formula	space group	system	method	remark	result	observed
CoGe$_{2}$Ti(100)	P4/nmm, #129	3.7-Å-thick slab	r²SCAN+rVV10	-	surface energy 1.59 J/m²	-
KRuTeO6	P312	-	r2SCAN meta-GGA	not the ground state	volume 15.5 Å³ per atom	-
Sc2SiTe	R-3m	-	GGA-PBEsol	-	bulk modulus 74 GPa	-
Ba$_{2}$CdO$_{2}$S$_{2}$Zn	P3m1, #156	-	GGA-PBEsol	-	formation energy -1.77 eV per atom	-
diamond (C)	-	beryllium on a lattice site, substituted fraction x = 1/54	TASK	doubtful: the moment doesn't fit the electron count, so bands are partly filled on this k-mesh	computed widest gap near the Fermi level 3.321 eV; computed gap between filled and empty levels 0.000 eV	undoped C (diamond, Fd-3m): band gap = 5.4 eV (0 K)
As$_{2}$AuHf$_{6}$(10$\bar{1}$0)	P$\bar{6}$2m, #189	12.8-Å-thick slab	GGA-PBEsol	-	work function 4.00 eV	-
AuSbSe$_{3}$Sr	P2$_{1}$/m, #11	-	GGA-PBEsol	-	lowest optical phonon at the zone centre (negative if imaginary) 27.25 cm⁻¹	-
dolerophanite (Cu$_{2}$O$_{5}$S)	-	nitrogen substituting for oxygen (site 3 of 4), substituted fraction x = 1/20	SevenNet-l3i5 (machine-learned potential)	-	substitution energy 3.96 eV	-
Au$_{4}$Ba$_{7}$Ca$_{4}$Zr	Fmm2, #42	short dopant–dopant distance	PET-OMat-S (machine-learned potential)	-	interaction energy of the pair (negative for attraction) -0.134 eV	-
AlAuS$_{2}$(110)	P2/c, #13	12.6-Å-thick slab	r2SCAN meta-GGA	-	ionization energy 6.18 eV	-
BCo$_{2}$	I4/mcm, #140	-	PBEsol+DMFT	-	largest lasting moment of a d shell in the paramagnet 0.453 μB; largest instantaneous moment of a d shell 1.493 μB	-
AgAl$_{3}$In$_{2}$Se$_{8}$	P$\bar{4}$, #81	-	evGW0@r²SCAN	-	computed band gap 1.89 eV	-